[r2SCAN on HSE06 geometries] alpha-aluminum(III) oxide, N interstitial defect (Nᵢ), spin-1 center in the +1 charge state, symmetry close to C1 (remark: a lower, rearranged state exists; the ground state is unsure): total spin-up minus spin-down population of the Al atoms = 0.06 electrons, total spin-up minus spin-down population of the N atoms = 1.11 electrons, total spin-up minus spin-down population of the O atoms = 0.83 electrons
[PBEsol on HSE06 geometries] aluminium nitride, vacancy–vacancy complex (V_N–V_Al), +1 charge state, S = 1/2, symmetry close to C1: total spin-up minus spin-down population of the Al atoms = 0.03 electrons, total spin-up minus spin-down population of the N atoms = 0.97 electrons